Simulation summary

Ti<sub>3</sub>VWSi<sub>3</sub> (P6<sub>3</sub>22, no. 182) / rSCAN (remark: doubtful: it includes the strain energy of another functional's geometry) / mixing energy relative to Ti<sub>3</sub>V<sub>2</sub>Si<sub>3</sub> and Ti<sub>3</sub>W<sub>2</sub>Si<sub>3</sub> in the P63/mcm structure: -15.84 meV atom⁻¹